formula; space group; case; method; remark; calculated maximum bandgap in the neighbourhood of the Fermi energy [eV]; calculated energy separation between the highest filled and lowest empty states [eV]
ordered Sc0.5In0.5N; #59; V_{In}^{×}, supercell size: 32 atoms; DFT (LDA); doubtful: the moment doesn't fit the electron count, so bands are partly filled on this k-mesh; 1.568; 0.000